{"compound": "monoclinic ZrO₂", "space_group": "P2₁/c, No. 14", "system": "N incorporated on the O sublattice paired with N incorporated on the O sublattice, charge +1, spin 1/2, on the O site with 3 Zr at a mean 2.09 Å and the O site with 3 Zr at a mean 2.09 Å, about C1 symmetry, nucleus: Zr with 6 O at 2.09 to 2.27 Å and 1 N at 2.22 Å, 3.03 Å from the atom with the most spin", "method": "HSE06", "net f spin on the atom (in its PAW sphere) [electrons]": 0.001}